AlRh in Pm-3m, isolated 1.05 nm thick (110) slab, slab of 5 atomic layers, ordered F adlayer (8 atoms/nm²) on the top surface, 300 K, transport along [1-10] by r2SCAN meta-GGA (remark: not checked against measurements) -> Sharvin conductance per width G_Sh/W at a Fermi-level offset of -0.2 eV 6.05 G₀/nm, Sharvin conductance per width G_Sh/W at a Fermi-level offset of -0.1 eV 5.81 G₀/nm, Sharvin conductance per width G_Sh/W at a Fermi-level offset of +0.1 eV 4.73 G₀/nm, Sharvin conductance per width G_Sh/W at a Fermi-level offset of +0.2 eV 4.50 G₀/nm
a-SiO2 with 4.1 surface OH sites per nm², band of the bend of OH bonded to Si (mixed with the motion of the slab's own bonds; Si-O stretch of OH bonded to Si; one mode per cell) at the reacting site after the step O-H* + SiH2I2 → O-SiH2I* + HI, in-plane cell area of 1.5 nm² by DFT (PBEsol) (remark: not checked against measurements; one small patch, and a learned potential made the glass; the product may have lower forms; rough, from few k-points) -> infrared band strength per cell, summed over the two in-plane axes 47 km/mol
gaseous MoMeCl4, name: tetrachloro(methyl)molybdenum by ωB97M-V//ωB97X-D3(BJ) (remark: not checked against measurements) -> first vertical ionization energy 9.08 eV, adiabatic IP (cation undergoes rearrangement) 7.97 eV, vertical electron affinity 3.38 eV, adiabatic electron affinity 3.88 eV, anion vertical electron detachment energy (VEDE) 4.06 eV
a-HfO2 slab with 6.7 surface OH per nm², reaction [C6H6N]* + MoCl5 → Cl* + [C6H6N]MoCl4 at a full inhibitor layer of aniline (bound by aniline + OH* → C6H6N* + H2O; 4.2 per nm²), less one molecule per cell,, 1.19 nm² surface unit cell, gas-phase pressure of 10 Pa by transition-state theory on HSE06-D3(BJ)//r2SCAN+rVV10 (remark: not checked against measurements; in the adsorbed product the ligand only bridges to the surface; one patch of a glass that a learned potential made; with estimated vibrations) -> common logarithm of the net per-site reaction rate in s⁻¹ at 250 °C, competition from other reactions ignored 4.1, common logarithm of the net per-site reaction rate in s⁻¹ at 400 °C, competition from other reactions ignored 4.1, common logarithm of the net per-site reaction rate in s⁻¹ at 550 °C, competition from other reactions ignored 4.0
isolated neutral Li–Cl atom pair, lowest potential curve found, separated-atom asymptote set to zero by scalar-relativistic ωB97M-V (remark: not checked against measurements) -> pair interaction energy at an interatomic distance of 1.2 Å 6.270 eV, pair interaction energy at an interatomic distance of 1.3 Å 2.306 eV, pair interaction energy at an interatomic distance of 1.4 Å -0.421 eV, pair interaction energy at an interatomic distance of 1.5 Å -2.249 eV
SH⁻ formation from Sc(SH)3 by gas-phase DEA with loss of neutral Sc(SH)2 by PBE0-D3(BJ)//ωB97X-D3(BJ) (remark: not checked against measurements) -> thermochemical reaction threshold ΔE(0 K) 1.72 eV
reaction Mo((CH3)3CN)2(N(CH3)2)2* → Mo(CH3C(CH2)(CH3)N)((CH3)3CN)(N(CH3)2)2* + H* on Mo(110) precovered with 3.4 C2H5 per nm², in-plane cell area 1.75 nm² by rev-vdW-DF2 (remark: the layer rearranges into a higher form than its reference, and a lower one may exist) -> carbon-hydrogen distance in the activated complex (bond being broken) 1.54 Å, abs(ν_imag) at the TS, rigid slab 1114 cm⁻¹, total net Bader charge of the adsorbed species in the TS geometry -2.01 e, zero-point energy correction to the forward activation energy -0.19 eV
beta-Si3N4, V_{N}–V_{Si}, on N bonded to 3 Si at 1.73 Å on average, magnetization 2 μB per cell at charge +1 and 1 μB per cell at charge 0 by HSE06 hybrid DFT (remark: such energies were too low in their lab check) -> vertical emission energy for radiative electron capture at charge state +1 3.94 eV, vertical optical ionization energy, electron to the conduction band, initial charge state 0 5.51 eV, vertical optical emission energy, defect to valence band, charge 0 before capture 0.26 eV, vertical photoionisation energy for hole release from charge state +1 1.82 eV
Mo2N in I41/amd, isolated 0.43 nm thick (100) slab, thickness of 2 atomic planes by r2SCAN meta-GGA -> geometry-optimised interlayer separation (layers 1 and 2 from the top) 2.048 Å
an isolated pair of neutral Ni and Ta atoms, lowest electronic state found, relative to the separate atoms by scalar-relativistic CCSD(T) (remark: not checked against measurements; lacks spin-orbit coupling, which matters here; less sure, as one determinant describes the pair poorly) -> pair interaction energy at an interatomic distance of 1 Å 131.2 eV, pair interaction energy at an interatomic distance of 1.1 Å 77.48 eV, pair interaction energy at an interatomic distance of 1.2 Å 45.43 eV
second transition state in the aqueous cleavage of the Si-O bond of Si(OH)3-OAs(OH)2 (a cluster model of arsenic-doped oxide) by H3PO4, 3 further explicit waters, etchant at 1 mol/L, associative path; at this point: H transfer by ωB97M-V/SMD//B3LYP-D4 -> WBI of the Si–O bond to the leaving group 0.60, IAO atomic charge at the Si centre 1.87 e, net atomic charge of the leaving O from IAO population analysis -0.85 e
P21/c Hf0.5Zr0.5O2 with 3.12% of the cations replaced by Sr, charge-balanced by O vacancies at 1.56% site concentration, no applied stress, one SQS realization with cell contents Zr16Hf15SrO63 by r2SCAN+rVV10 -> mean static dielectric constant at fixed strain 18.6, smallest eigenvalue of the static ε_r tensor at zero strain change 15.4, intermediate principal static dielectric constant at constant strain 19.7, largest eigenvalue of the static dielectric tensor at fixed strain 20.8
the reaction Ir(hfac)(CO)2* → Ir(hfac)(CO)* + CO* on Ir(111), hfac: hexafluoroacetylacetonate by r2SCAN+rVV10//rev-vdW-DF2 (remark: the same calculation in rev-vdW-DF2 missed its lab check) -> reaction barrier measured from the adsorbed reactant 0.28 eV, transition-state energy relative to the gas-phase reactant -3.34 eV
water attack on cluster-modeled GeO2 (Ge(OH)F2-OGe(OH)3) with Ge-O bond rupture in aqueous solution, extra explicit H2O: 3, medium: pure water, mechanism: associative by LC-ωPBE-D3(BJ)/SMD//B3LYP-D4 (remark: this method missed its lab check) -> Gibbs free energy of the reactant complex relative to the separated reactants at 25 °C 7.7 kJ mol⁻¹, Gibbs free energy of the first transition state (Ge-O bond formation) relative to the separated reactants at 25 °C 14.7 kJ mol⁻¹, relative Gibbs energy of intermediate 1 (adduct, 25 °C, separated reactants = 0) -3.9 kJ mol⁻¹, Gibbs energy of the Ge–O bond-forming transition state (TS2) at 25 °C measured from the reactants at infinite separation 1.3 kJ mol⁻¹, second-intermediate free energy referenced to the free reactants (adduct, 25 °C) -8.6 kJ mol⁻¹, free energy of adduct intermediate IM3 with respect to the isolated reactants at 25 °C 11.0 kJ mol⁻¹
perovskite compound CaZrO3, (001) film at +3% biaxial strain, space group Cc, pseudocubic axes a ≤ b, single domain at 0 K and fixed strain by DFT-LDA (remark: not checked against measurements) -> mean static relative permittivity 22.5, static out-of-plane permittivity 19.6, static dielectric constant along a 23.7, ε_b(0) 24.0, static permittivity parallel to the c axis 19.6
amorphous Ga-Zn-O with Ga:Zn = 5:1, O atom (bonded to 2 Ga and 1 Zn at 1.86 to 2.04 Å) (the lower in coupling of 2 such), defect-free quenched configuration #2 by LAK on r2SCAN geometries (remark: such values missed their lab check; a learned potential made the glass) -> oxygen-17 quadrupolar coupling C_Q 4.97 MHz